Simulation summary

1. RhCo$_{2}$Cu$_{2}$Al$_{5}$ [C2/m]: MACE-MPA-0 (machine-learned potential) G$_{H}$ 64.63 GPa, VRH-averaged elastic modulus E 167.2 GPa, Poisson's ratio (Hill) 0.293, longitudinal wave speed c$_{L}$ in a polycrystal 6.133 km s⁻¹, shear sound speed (polycrystalline) 3.316 km s⁻¹, Θ$_{D}$ (elastic) 461.2 K
2. Sc$_{2}$TaC$_{2}$ [C2/c], -3% biaxial strain in the (001) plane: r2SCAN-L DOS near E$_{F}$ (about ±0.2 eV) 0.349 states/eV per atom
3. CoCuO$_{4}$ [I4$_{1}$md], at 12 GPa: HSE06 hybrid DFT V/N 8.4 Å3/atom
4. AgAlGeS$_{4}$ [P1]: PBE0 median of the optical transition energies 7.722 eV